Zr2PtS3Se3 (space group P3m1, No. 156); optB88-vdW (remark: doubtful: it includes the strain energy of another functional's geometry); enthalpy of formation -1.21 eV per atom
Cu2AuPSe4 (space group I-42m, No. 121); r2SCAN+SOC; enthalpy of formation -0.12 eV per atom